According to r2SCAN+rVV10, Pt1 Ru1 Sb1 Te3 [#4] has a total magnetic moment per atom of 0.00 Bohr magnetons per atom.

According to r2SCAN, sodium bismuth oxide (Na₃Bi₂O₆) [#13] has a total magnetic moment per atom of 0.00 Bohr magnetons per atom.